First-principles data

compound, symmetry, functional, result
orthorhombic Zr₃Hf₆N, Cmc2₁, r2SCAN meta-GGA, volume 20.8 Å^3/atom
(001) orthorhombic Pd₅NiMn₂ surface, Cmmm, r2SCAN meta-GGA, surface formation energy 1.74 J/m²
rhombohedral Sn₁₅In₁₆PtO₅₆, R-3m, HSE06 hybrid DFT, computed band gap 2.13 eV
CrPt4Ga2, P-1, r2SCAN meta-GGA, computed band gap 0.00 eV